DFT-r2SCAN predicts that the Ru₂Ni₂Cu₃ (11-20) surface (R3m) (film thickness 6.4 Å) has an electronic DOS in a window of about ±0.2 eV centered on the Fermi energy of 0.838 states/eV per atom, a spin polarization ratio near the Fermi energy of -13.03 % and a maximum spin magnetic moment on a single atom of 1.008 μ_B.